Ni<sub>2</sub>PtV [#139]; r²SCAN + spin-orbit coupling; magnetocrystalline anisotropy constant 0.45 MJ/m³; magneto-crystalline anisotropy energy E<sub>MCA</sub> 0.14 meV per magnetic atom
Fe5Al4 [I4/mmm]; r²SCAN + spin-orbit coupling; magnetocrystalline anisotropy constant -0.18 MJ/m³; magneto-crystalline anisotropy energy E<sub>MCA</sub> -0.027 meV per magnetic atom
AuCoNbZn [#99]; r²SCAN + spin-orbit coupling; magnetocrystalline anisotropy constant -0.0027 MJ/m³; magneto-crystalline anisotropy energy E<sub>MCA</sub> -0.0010 meV per magnetic atom
MnVS4 [C2/m]; r²SCAN + spin-orbit coupling; magnetocrystalline anisotropy constant 0.023 MJ/m³; magneto-crystalline anisotropy energy E<sub>MCA</sub> 0.0077 meV per magnetic atom; anisotropy field 0.13 T; magnetic hardness parameter 0.39; upper limit of the energy product 32 kJ/m³
CoNi<sub>2</sub>Pt [#139]; r²SCAN + spin-orbit coupling; magnetocrystalline anisotropy constant -5.21 MJ/m³; magneto-crystalline anisotropy energy E<sub>MCA</sub> -0.52 meV per magnetic atom
C36 TaCo2 [P63/mmc]; r²SCAN + spin-orbit coupling; magnetocrystalline anisotropy constant 1.68 MJ/m³; magneto-crystalline anisotropy energy E<sub>MCA</sub> 0.20 meV per magnetic atom; anisotropy field 4.2 T; magnetic hardness parameter 1.46; upper limit of the energy product 198 kJ/m³
FeNi<sub>6</sub>Sb [#187]; r²SCAN + spin-orbit coupling; magnetocrystalline anisotropy constant 0.044 MJ/m³; magneto-crystalline anisotropy energy E<sub>MCA</sub> 0.0064 meV per magnetic atom
CoMgNiTi [#216]; r²SCAN + spin-orbit coupling; magnetocrystalline anisotropy constant -0.19 MJ/m³; magneto-crystalline anisotropy energy E<sub>MCA</sub> -0.063 meV per magnetic atom
Ge<sub>2</sub>LuMn<sub>2</sub> [#139]; r²SCAN + spin-orbit coupling; magnetocrystalline anisotropy constant 0.47 MJ/m³; magneto-crystalline anisotropy energy E<sub>MCA</sub> 0.13 meV per magnetic atom
FeGeTi [#62]; r²SCAN + spin-orbit coupling; magnetocrystalline anisotropy constant 0.29 MJ/m³; magneto-crystalline anisotropy energy E<sub>MCA</sub> 0.079 meV per magnetic atom; anisotropy field 1.3 T; magnetic hardness parameter 1.10; upper limit of the energy product 60 kJ/m³
AlMgO<sub>4</sub>V [#74]; r²SCAN + spin-orbit coupling; magnetocrystalline anisotropy constant 0.075 MJ/m³; magneto-crystalline anisotropy energy E<sub>MCA</sub> 0.032 meV per magnetic atom
Al<sub>3</sub>MnRu<sub>4</sub> [#123]; r²SCAN + spin-orbit coupling; magnetocrystalline anisotropy constant 0.077 MJ/m³; magneto-crystalline anisotropy energy E<sub>MCA</sub> 0.051 meV per magnetic atom
MnSnSb [Fddd]; r²SCAN + spin-orbit coupling; magnetocrystalline anisotropy constant 0.97 MJ/m³; magneto-crystalline anisotropy energy E<sub>MCA</sub> 0.39 meV per magnetic atom; anisotropy field 4.2 T; magnetic hardness parameter 1.90; upper limit of the energy product 68 kJ/m³
Ga<sub>3</sub>MnRh<sub>4</sub> [#47]; r²SCAN + spin-orbit coupling; magnetocrystalline anisotropy constant 0.065 MJ/m³; magneto-crystalline anisotropy energy E<sub>MCA</sub> 0.044 meV per magnetic atom; anisotropy field 0.32 T; magnetic hardness parameter 0.57; upper limit of the energy product 51 kJ/m³
CuMnSSe [#160]; r²SCAN + spin-orbit coupling; magnetocrystalline anisotropy constant 0.066 MJ/m³; magneto-crystalline anisotropy energy E<sub>MCA</sub> 0.034 meV per magnetic atom
Ni5Pd2Pt2 [C2/m]; r²SCAN + spin-orbit coupling; magnetocrystalline anisotropy constant 1.97 MJ/m³; magneto-crystalline anisotropy energy E<sub>MCA</sub> 0.28 meV per magnetic atom; anisotropy field 8.6 T; magnetic hardness parameter 2.74; upper limit of the energy product 65 kJ/m³